| compound | symmetry | system | functional | remark | result |
|---|---|---|---|---|---|
| ordered Hf0.5Zr0.5O2 | No. 7 | La-on-Zr substitution (La_Zr), net spin 3 μB at charge +2 and 2 μB at charge +1 | HISS | the same atoms are lower as another defect; the spin is unsure; the carrier changes its orbital on the way; the host also self-traps holes; from an extrapolated curve; such barriers missed their lab check, and real ones can be far lower | hole capture barrier E_b (classical, CCD, initial charge state q = +1) 0.04 eV |
| 4H-silicon carbide | - | vacancy-S pair (v_Si–S_C), on the hexagonal site of Si and the quasi-cubic site of C, net spin 1 μB at charge +1 and 2 μB at charge 0 | DD-r2SCAN | the spin is unsure; may be a broken-symmetry spin state; such barriers missed their lab check, and real ones can be far lower | hole capture barrier E_b (classical, CCD, initial charge state q = 0) 0.78 eV; E_b (Marcus), hole capture, q = 0 0.91 eV |
| m-hafnium oxide | - | H-Ti pair (H_i–Ti_Hf), net spin 1 μB at charge -2 and 2 μB at charge -3 | DD-r2SCAN | the pair isn't bound at some charges; such barriers missed their lab check, and real ones can be far lower | classical barrier to electron trapping by the defect in charge state -2, from configuration-coordinate curves 0.02 eV; Marcus barrier for conduction-band electron capture by the -2 charge state 0.02 eV |
| alpha-Al2O3 | R-3c | Cu on Al's site, net spin 2 μB at charge 0 and 1 μB at charge -1 | DFT (r2SCAN) | such barriers missed their lab check, and real ones can be far lower | hole capture barrier E_b (classical, CCD, initial charge state q = -1) 0.53 eV; E_b (Marcus), hole capture, q = -1 0.40 eV |
| monoclinic ZrO2 | P21/c | Ir on Zr's site, net spin 4 μB at charge +3 and 3 μB at charge +2 | hybrid DFT (HSE06) | the spin is unsure; the host also self-traps holes; such barriers missed their lab check, and real ones can be far lower | hole capture barrier E_b (classical, CCD, initial charge state q = +2) 0.15 eV |
| β-Si3N4 | P63/m | P on Si's site next to interstitial O, net spin 1 μB at charge -2 and 0 μB at charge -3, in a metastable form at charge -2 | DFT (r2SCAN) | it has rearranged away from the named sites; one charge is never the lowest (negative U); such barriers missed their lab check, and real ones can be far lower | classical barrier to electron trapping by the defect in charge state -2, from configuration-coordinate curves 0.20 eV; Marcus barrier for conduction-band electron capture by the -2 charge state 0.33 eV; E_b (Marcus), hole capture, q = -3 0.44 eV |
| c-indium oxide | - | N-on-O substitution (N_O), net spin 2 μB at charge +3 and 1 μB at charge +2 | hybrid DFT (HSE06) | from an extrapolated curve; such barriers missed their lab check, and real ones can be far lower | classical barrier to electron trapping by the defect in charge state +3, from configuration-coordinate curves 0.00 eV; Marcus barrier for conduction-band electron capture by the +3 charge state 0.00 eV |
| β-gallium oxide | - | Os-on-Ga substitution (Os_Ga), on the Ga site with 6 O neighbours at a mean 2.00 Å, net spin 2 μB at charge +1 and 1 μB at charge 0 | hybrid DFT (HSE06) | the host also self-traps holes; such barriers missed their lab check, and real ones can be far lower | hole capture barrier E_b (classical, CCD, initial charge state q = 0) 2.06 eV; E_b (Marcus), hole capture, q = 0 2.08 eV |